Computed values

At the rev-vdW-DF2 level, the band of the antisymmetric deformation of CH3 bonded to Si (4 modes per cell) at the reacting site after the step O-H* + SiMe3(OEt) → O-SiMe2(OEt)* + CH4 on α-cristobalite SiO2(101) with 4.9 single silanols per nm² (1.6 nm² cell) (remark: not checked against measurements; the product may have lower forms) shows an infrared intensity I⊥ (per cell, field perpendicular to the surface plane) of 6.0 km/mol.